Calculated properties

Compound; System; Functional; Remark; Result
gaseous P(OH)⁻; doublet, anion of: hydroxophosphorus; ωB97X-D3(BJ); -; P–O interatomic distance 1.736 Å
gaseous P(O)H2⁻; singlet, anion of: dihydridooxophosphorus; ωB97X-D3(BJ); -; "P–O interatomic distance 1.540 Å; P(center)–H(ligand) distance 1.472 Å; H–P–H angle 87 deg; H–P–O angle 108 deg"
first intermediate in the aqueous cleavage of the P-O bond of PO(OH)2-OPO(OH)2 (a cluster model of phosphosilicate glass) by HF2⁻; "3 further explicit waters, etchant at 1 mol/L, associative path; at this point: adduct"; B3LYP-D4/C-PCM; -; "interatomic distance r(P-O) for the bond to the departing group 1.801 Å; internuclear separation R(P–F) of the new bond 1.701 Å; angle subtended at the central atom by the added group and the leaving group 170 deg"
the transition state in the aqueous cleavage of the P-O bond of PO(OH)2-OPO(OH)2 (a cluster model of phosphosilicate glass) by water; "3 further explicit waters, in pure water, direct path with no adduct; at this point: P-O forms, P-O breaks and 3 H transfers"; B3LYP-D4/C-PCM; -; "interatomic distance r(P-O) for the bond to the departing group 1.848 Å; magnitude of the imaginary frequency ν‡ 630 cm^-1; P-O distance (forming bond) 1.782 Å; angle between the forming bond and the leaving-group bond 172 deg"
intermediate in the aqueous cleavage of the P-O bond of [PH(O)2-OPH(O)2]²⁻ by water; "3 further explicit waters, in pure water, associative path; at this point: adduct"; B3LYP-D4/C-PCM; continuum solvation is poor at so high a charge; interatomic distance r(P-O) for the bond to the departing group 1.838 Å
gaseous PO2Cl⁻; doublet, anion of: chlorodioxophosphorus; ωB97X-D3(BJ); -; "P(center)–O(ligand) distance 1.490 Å; P–Cl interatomic distance 2.205 Å; Cl–P–O angle 106 deg; O–P–O angle 125 deg"
gaseous POF3⁺; doublet, cation of: phosphoryl fluoride; ωB97X-D3(BJ); -; "P–O interatomic distance 1.572 Å; P(center)–F(ligand) distance 1.491 Å; smallest angle subtended at phosphorus by two bonded fluorine atoms 107 deg; max. bond angle F-P-F 110 deg; smallest F–P–O bond angle 105 deg; largest angle subtended at P by F and O 112 deg"
gaseous POBr2⁻; singlet, anion of: dibromooxophosphorus; ωB97X-D3(BJ); -; "P–O interatomic distance 1.478 Å; P(center)–Br(ligand) distance 2.409 Å; Br–P–Br angle 95 deg; Br–P–O angle 106 deg"
gaseous POCl3⁺; doublet, cation of: phosphoryl chloride; ωB97X-D3(BJ); -; "P–O interatomic distance 1.573 Å; shortest centre–ligand P–Cl bond distance 1.927 Å; maximum centre-to-ligand P–Cl distance 1.935 Å; smallest angle subtended at phosphorus by two bonded chlorine atoms 110 deg; max. bond angle Cl-P-Cl 113 deg; smallest Cl–P–O bond angle 99 deg"
first transition state in the aqueous cleavage of the P-O bond of PO(OH)2-OPO(OH)2 (a cluster model of phosphosilicate glass) by HF; "3 further explicit waters, etchant at 1 mol/L, associative path; at this point: P-F forms and H transfer"; B3LYP-D4/C-PCM; -; "interatomic distance r(P-O) for the bond to the departing group 1.653 Å; magnitude of the imaginary frequency ν‡ 184 cm^-1; P-F distance (forming bond) 2.093 Å; angle between the forming bond and the leaving-group bond 170 deg"
aqueous [PH(O)(OH)-OPH(O)2]⁻; before any attack on the bond shown by the dash; B3LYP-D4/C-PCM; -; interatomic distance r(P-O) for the bond to the departing group 1.598 Å
gaseous PO2F⁻; doublet, anion of: fluorodioxophosphorus; ωB97X-D3(BJ); -; "P(center)–O(ligand) distance 1.496 Å; P–F interatomic distance 1.643 Å; F–P–O angle 106 deg; O–P–O angle 124 deg"
gaseous P(OH)3⁺; doublet, cation of: trihydroxyphosphine; ωB97X-D3(BJ); -; "P(center)–O(ligand) distance 1.553 Å; O–P–O angle 108 deg"
second transition state in the aqueous cleavage of the P-O bond of PO(OH)2-OSi(OH)3 (a cluster model of phosphosilicate glass) by water; "3 further explicit waters, in pure water, associative path; at this point: H transfer"; B3LYP-D4/C-PCM; -; "interatomic distance r(P-O) for the bond to the departing group 1.771 Å; magnitude of the imaginary frequency ν‡ 597 cm^-1"
third transition state in the aqueous cleavage of the P-O bond of PH(O)(OCH2CH3)-OCH2CH3 by acid hydrolysis with H3O⁺; "3 further explicit waters, etchant at 1 mol/L, associative path; at this point: P-O breaks and H transfer"; B3LYP-D4/C-PCM; -; "interatomic distance r(P-O) for the bond to the departing group 1.879 Å; magnitude of the imaginary frequency ν‡ 585 cm^-1"
intermediate in the aqueous cleavage of the P-O bond of PO(OH)2-OSi(OH)3 (a cluster model of phosphosilicate glass) by acid hydrolysis with H3O⁺; "3 further explicit waters, etchant at 1 mol/L, associative path; at this point: adduct"; B3LYP-D4/C-PCM; -; interatomic distance r(P-O) for the bond to the departing group 1.667 Å